We ran r2SCAN + Boltzmann transport with a constant mean free path on Nb$_{7}$B$_{4}$C$_{4}$ in Immm, #71 (r2SCAN-relaxed structure, a < b < c) (remark: not checked against measurements) and found that its three-axis average of the transverse orbital MR at a field-mean free path product of 100 T nm is 3.9 %, its three-axis average of the transverse orbital MR at a field-mean free path product of 1000 T nm is 94 %, its longitudinal orbital MR (three-axis average, field × mean free path = 100 T nm) is 2.0 % and its longitudinal orbital MR (three-axis average, field × mean free path = 1000 T nm) is 25 %.